Q: What does r²SCAN give for TlGdSe2O8 (P-3m1, trigonal)?
A: The Gd magnetic moment is 6.85 Bohr magnetons.

Q: What does r²SCAN give for Ni8MnY3 (R3m, rhombohedral)?
A: The Mn magnetic moment is 4.11 Bohr magnetons.

Task: estimate the HSE06 result for CdSe6Br2 (C2/m, monoclinic).
Answer: computed electronic band gap 2.10 eV

Q: What does r²SCAN give for TaHfCa2P4 (P2/m, monoclinic)?
A: The L* is 68, the a* is 3, the b* is 9 and the C*ab is 9.

Q: What does r²SCAN give for Ni4Zr2HfSi4 (Immm, orthorhombic)?
A: The Hf 5d contribution to N(EF) in states per eV per Hf atom is 0.19, the Zr 4d contribution to N(EF) in states per eV per Zr atom is 0.29, the Ni 3d contribution to N(EF) in states per eV per Ni atom is 0.31 and the Si 3p contribution to N(EF) in states per eV per Si atom is 0.13.

Task: estimate the r²SCAN result for SnIn2Pd4La (R-3m, rhombohedral).
Answer: DOS at EF 0.49 per eV per atom

Task: estimate the r²SCAN+U result for Mg3Mn3O4(BO3)2 (P1).
Answer: 300 K effective density of valence-band states NV 3e+20 cm^-3, separation of the two highest valence bands in the VBM spin channel 0.56 eV and energy offset to the valence-band maximum of the other spin channel 0.01 eV

Task: estimate the r²SCAN result for Ga2Au3Ag4 (C2/m, monoclinic).
Answer: ⟨V_Bader⟩(Ag) 16.3 Å³, ⟨V_Bader⟩(Au) 20.1 Å³ and ⟨V_Bader⟩(Ga) 13.8 Å³

Task: estimate the r²SCAN result for MnNi2Rh3 (Cmmm).
Answer: average Bader charge of Mn 0.86 e, average Bader charge of Ni 0.13 e and average Bader charge of Rh -0.37 e

Q: What does r²SCAN+U+rVV10 give for FeCl2F2 (Cmmm)?
A: The m*h,∥c is 0.15 m₀ and the hole mass along the b-axis is 47 m₀.

Q: What does r²SCAN give for Fe-57 Moessbauer spectrometry of Fe2Si3 (P-3m1, trigonal)?
A: The iron isomer shift referenced to α-Fe foil is 0.06 mm/s, the Fe Mössbauer ΔEQ is 0.12 mm/s, the Vzz(Fe) is 0.73 ×10²¹ V/m² and the EFG asymmetry parameter η at the Fe site is 0.00.

Task: estimate the r²SCAN result for ScMgGa4 (Immm).
Answer: nearest-neighbour Ga–Ga distance 2.54 angstrom, Mg–Ga nearest-neighbor distance 2.86 angstrom and Sc–Ga nearest-neighbor distance 2.93 angstrom

Task: estimate the r²SCAN result for Au3Pt2Pd4 (C2/m, monoclinic) (remark: metallic, and in good metals electrons carry most of the heat).
Answer: B/G 4.18, P-wave velocity VP 3.92 km/s, vt 1.67 km/s, average sound speed v_avg 1.89 km/s, characteristic Debye temperature Θ 224 K and theoretical minimum κL 0.64 W m⁻¹ K⁻¹

Task: estimate the r²SCAN+rVV10 shifted to the HSE06 gap result for UTe2Br2 (P-1).
Answer: refractive index n (λ → ∞) 2.58, optical dielectric constant 6.67, index of refraction at 589 nm 2.85, long-wavelength Δn 0.237, birefringence at 589 nm 0.687 and photon energy at which the direct absorption coefficient reaches 1 μm⁻¹ 1.53 eV

Task: estimate the r²SCAN result for Pt2CaB2C (I4/mmm, tetragonal).
Answer: elastic tensor component C11 265 GPa, elastic tensor component C12 161 GPa, elastic tensor component C13 138 GPa, elastic tensor component C33 311 GPa, elastic tensor component C44 58.8 GPa and elastic tensor component C66 150 GPa

Task: estimate the r²SCAN+rVV10 result for GdLiTe2 (R-3m, rhombohedral).
Answer: density of states effective mass for electrons 0.77 m₀, 300 K effective density of conduction-band states NC 1.7e+19 cm^-3, splitting between the lowest CB and the next like-spin CB 0.44 eV, valence-band hole effective mass 0.62 m₀, density-of-states mass md* for holes 1.6 m₀ and 300 K effective density of valence-band states NV 5.2e+19 cm^-3